AgK4F5 (#87) was studied in r2SCAN shifted to the HSE06 gap, where its n⊥c (λ = 589 nm) equals 1.47 and its refractive index at 589 nm for light polarized along c equals 1.48.

Within r2SCAN, Ag2BAsS4 (Pmn21) is found to have a zz component of the As electric-field-gradient tensor in its principal axis system of -13.9 ×10²¹ V/m², an As quadrupolar asymmetry parameter ηQ of 0.19, a magnitude of the As quadrupole coupling constant of 105 MHz and a position of the highest-frequency peak in the arsenic NQR spectrum of 52.8 MHz.

Within HSE06, C9H3Co2FO6 (#15) is found to have a computed direct band gap of 4.30 eV.

Within r2SCAN, WNbSi (#62) is found to have a reflectance (λ = 450 nm) of 52 %, a reflectance (λ = 550 nm) of 53 %, a reflectance (λ = 633 nm) of 54 % and a reflectance (λ = 650 nm) of 54 %.

PbCdIn2Br6 (P4mm) was studied in r2SCAN+rVV10 shifted to the HSE06 gap, where its direct optical absorption onset E_onset at 1 μm⁻¹ equals 3.43 eV, its computed excess of the optical onset over the energy gap equals 0.43 eV, its direct optical absorption onset E_onset at 10 μm⁻¹ equals 3.65 eV, its α at 589 nm (direct transitions only) equals 0.00 per μm and its ideal solar cell efficiency for a 0.5 μm thick absorber with direct absorption only equals 1.3 %.

Within r2SCAN, Zn3Pt12Rh (#123) is found to have a Rh 4d partial density of states at the Fermi level per eV per Rh atom of 1.22, a Pt 5d partial density of states at the Fermi level per eV per Pt atom of 0.87 and a Zn 3d partial density of states at the Fermi level per eV per Zn atom of 0.011.

AgTlK2Br4 (#63) was studied in r2SCAN+rVV10, where its ΔEf equals -1.30 eV atom⁻¹.

Sc3Pd4Ge4 (Immm) was studied in r2SCAN, where its imaginary dielectric function ε2 (interband only) at 0.5 eV equals 27, its imaginary dielectric function ε2 (interband only) at 0.75 eV equals 20, its imaginary dielectric function ε2 (interband only) at 1 eV equals 15, its imaginary dielectric function ε2 (interband only) at 1.25 eV equals 23, its imaginary dielectric function ε2 (interband only) at 1.5 eV equals 25 and its imaginary dielectric function ε2 (interband only) at 2 eV equals 21.

Fe2WB4 (#71) was studied in r2SCAN, where its K0 equals 270 GPa.

Within r2SCAN, Zn2Ca2Sr (#127) is found to have a second-order elastic constant C11 of 45.0 GPa, a second-order elastic constant C12 of 14.9 GPa, a second-order elastic constant C13 of 23.2 GPa, a second-order elastic constant C33 of 31.6 GPa, a second-order elastic constant C44 of 19.9 GPa and a second-order elastic constant C66 of 14.2 GPa.

Sc4Nb2C3Bi3 (#15) was studied in r2SCAN, where its cell volume per atom equals 17.9 A^3/atom.

Within r2SCAN, Ru4TaTi3 (#139) is found to have a plasma frequency ωp of 4.45 eV, a √⟨v_F²⟩ of 6.25 ×10⁵ m/s, a product of resistivity and mean free path of 15.9 ×10⁻¹⁶ Ω m², a lowest plasma frequency ωp of 4.42 eV, an ωp,max of 4.51 eV and a figure of merit ρλ along the optimal transport axis of 15.9 ×10⁻¹⁶ Ω m².